Simulation summary

1. MoF$_{5}$* → MoF$_{4}$* + F* on Mo(110) precovered with 23.2 B/nm², periodic surface cell of 1.12 square nanometres: harmonic transition-state theory on RPBE//rev-vdW-DF2 (remark: an adsorbed state may be short-lived; a ligand has nearly left the adsorbed molecule; the saddle has no imaginary mode on a rigid slab) log10 of the backward rate constant in s⁻¹ (300 °C, per site at unit coverages) 0.0
2. the reaction Al(CH3)3F* + RhF5* → Al(CH3)2F* + Rh(CH3)F5* on Rh(111): harmonic transition-state theory on r2SCAN+rVV10//rev-vdW-DF2 (remark: the same calculation in rev-vdW-DF2 missed its lab check on barriers; the energy of spin polarization is rev-vdW-DF2's; only an estimate, as no saddle converged; the slab's lower magnetic state isn't used; further bonds break past the saddle) log10 of the backward rate constant in s⁻¹ (300 °C, per site at unit coverages) 2.5